{"compound": "the reaction Al(CH3)2Cl* → Al(CH3)Cl* + CH3* on Al-terminated RuAl(100) precovered with 11.2 CO per nm²", "system": "1.07 nm² cell", "method": "optB88-vdW//rev-vdW-DF2", "remark": "the same calculation in rev-vdW-DF2 missed its lab check on clean surfaces' barriers; the layer rearranges into a higher form than its reference, and a lower one may exist; the barrier may be far too high, as the top wasn't joined to the reactant; no saddle, as the path falls straight to the products", "energy of the highest point on the proposed path relative to the adsorbed reactant [eV]": 3.88, "top of the proposed energy profile, with the gas-phase reactant as the zero of energy [eV]": 3.42}